Crystal, Space group, Case, Method, Result
Cu3Ni3Sn2, Amm2, -, r2SCAN, DOS near E_F (about ±0.2 eV) 0.501 states/eV per atom
cubic perovskite F3RbZn, Pm-3m, "(110) biaxial strain, ε = +1%", GW (G₀W₀@LDA), computed E_gap 7.51 eV